Computed values

| compound | symmetry | theory | compression modulus [GPa] |
|---|---|---|---|
| Ni3PtGeSi3 | Pm | SevenNet-l3i5 (machine-learned potential) | 154 |